| Formula | Space group | System | Method | Result |
|---|---|---|---|---|
| AlB4N5 | Imm2, no. 44 | -1% biaxial strain parallel to (001) | PET-OMat-S+D3(BJ) (machine-learned potential) | total energy per atom referenced to zero strain 2.915 meV/atom; average in-plane normal stress (+ tensile, − compressive) -6.933 GPa |
| Ag5In | P4/mmm, no. 123 | - | DFT-r2SCAN | ρ × λ parallel to the c axis 10.53 10⁻¹⁶ Ω m² |
| AuV | P4/nmm, no. 129 | - | DFT-PBEsol | minimum optical phonon frequency ω_min at the Γ point (imaginary modes negative) 98.63 cm^-1 |
| Ta3VC4 | Pm-3m | - | DFT-r2SCAN | cell volume per atom 11 A^3/atom |
| K2PtS2 | Cmc2_1, no. 36 | P = 4 GPa | DFT-r2SCAN | length of lattice vector a 3.575 Å; lattice parameter b 11.18 Å; c lattice constant 11.41 Å; ρ 4.913 g/cm³; avg. NN distance r_NN 2.635 Å; shortest K–neighbor distance in the first coordination shell 2.995 Å |
| B3V | C2/m, no. 12 | - | r2SCAN+rVV10 | density of states within about 0.2 eV of the Fermi energy 0.173 states/eV per atom |
| YZr2N3 | P-3m1 | - | r2SCAN+SOC | density of states within about 0.2 eV of the Fermi energy 0.262 states/eV per atom |
| NaO5PZr | C2/c, no. 15 | - | HSE06+BSE | binding energy of the lowest Q = 0 exciton 1.642 eV; lowest optically allowed excitonic transition energy 4.626 eV; index of refraction n at a wavelength of 589 nm accounting for electron-hole attraction 1.865 |